Formula & Space group & Functional & Result \\
\hline
C16H16BrNO4 & Cc & r2SCAN+rVV10 shifted to the HSE06 gap & long-wavelength index of refraction 1.76; ion-clamped dielectric constant 3.09; RI at 589 nm 1.82; birefringence in the long-wavelength limit 0.265; birefringence Δn at 589 nm 0.321; Abbe value 16 \\
Ba5RhAu & C2/c & DFT (r2SCAN) & DOS(E_F) (with SOC) 0.51 per eV per atom \\
BaPdCu2 & R3m & DFT (r2SCAN) & R(450 nm) 48 %; R(550 nm) 45 %; R(633 nm) 50 %; R(650 nm) 52 % \\
BaY(PO4)2 & C2/m & DFT (r2SCAN) & conduction-band density-of-states effective mass 2.3 mₑ; conduction-band effective DOS at 300 K 8.8e+19 cm^-3; energy offset to the CBM of the other spin channel 4.80 eV; hole effective mass m_h* 2.5 mₑ; m_h* (DOS) 3.0 mₑ; 300 K effective density of valence-band states N_V 1.3e+20 cm^-3 \\
PbIBr & Pnma & r2SCAN shifted to the HSE06 gap + spin-orbit coupling & refractive index n along [100] at λ = 589 nm 2.90; refractive index n_b at 589 nm 3.11; n (E ∥ c, λ = 589 nm) 2.84 \\
Pd4Au3Bi & I4/mmm & DFT (r2SCAN) & unscreened Drude plasma energy 5.14 eV; smallest eigenvalue of the unscreened plasma frequency tensor 4.38 eV; localized surface plasmon resonance quality factor −ε_1/ε_2 at 633 nm 0.35; opaque-surface solar absorptance α_sol 36 %; luminous transmittance of a 10 nm thick film 26 %; width of the hyperbolic region 0.00 eV \\
RbSrRhF6 & Imma & DFT (r2SCAN) & calculated E_g 1.5 eV \\
Au5SnGe & P4/mmm & DFT (r2SCAN) & calculated energy gap including spin-orbit interaction 0.00 eV \\
Mg2Ag2Zn & C2/m & DFT (r2SCAN) & average volume of magnesium atoms by Bader partitioning 6.7 Å³; average volume of silver atoms by Bader partitioning 26.7 Å³; average volume of zinc atoms by Bader partitioning 21.2 Å³ \\
CaAg2InS4 & I-42m & DFT (r2SCAN) & L* 51; CIE 1976 a* coordinate 1; b* -12; colour coordinate C* (CIELAB) 12 \\
C12H12N2O3 & P-1 & r2SCAN+rVV10 & elastic tensor component C44 3.6 GPa; elastic tensor component C55 9.6 GPa; elastic tensor component C66 4.4 GPa; elastic tensor component C14 0.4 GPa; elastic tensor component C15 0.2 GPa; elastic tensor component C16 0.3 GPa \\
TlBe2PuF8 & P-1 & r2SCAN+U & spontaneous magnetization 0.33 T \\